## RuFe3Y2 (R-3m, No. 166), (10-11)-oriented surface
GGA-PBEsol results
workfunction: 2.9 eV

## RbNdTa2O6 (Cm)
r²SCAN results
crystallographic density Dx: 7.70 g/cm³
formation energy with respect to competing phases: 125 meV per atom
DOS at the Fermi level: 0.13 per eV per atom

## Ga5Cr3Sr (P4/nmm, No. 129)
r²SCAN results
volume per atom: 18 Å^3/atom

## IrBaRa2O6 (P-1, No. 2)
r²SCAN results
crystallographic density Dx: 8.57 g/cm³
formation energy with respect to competing phases: -44 meV per atom
cohesive energy Ec: 5.09 eV/atom

## Ni2Mn (Immm, No. 71)
r2SCAN+rVV10 results
maximum local magnetic moment: 3.46 μB
volume magnetization μ0M: 0.00 T
spin polarization ratio at the Fermi energy (absolute value): 0.00 %

## Be3Mg2Cs2F12 (P213, No. 198), (1 0 0)-oriented surface
r²SCAN results
ionization potential (IP): 7.9 eV

## PtNiGeO5 (Pc, No. 7)
r2SCAN+U results
remark: the magnetic order is undecided
net spin moment: 0.0 Bohr magnetons per atom

## CaTiC (Cmme)
r²SCAN results
volume per atom: 21 Å^3/atom

## K4Ag4BrF15 (Cm)
r²SCAN results
volume per atom: 17 Å^3/atom

## IrAl2O6 (P-31m, No. 162), (11-20)-oriented surface
r²SCAN results
surface formation energy: 1.8 J m⁻²

## MnFe2IrB2 (I41md), (112) surface
r²SCAN results
surface formation energy: 2.2 J m⁻²

## BaCs2I4 (C2, No. 5)
r²SCAN results
formation enthalpy: -1.9 eV/atom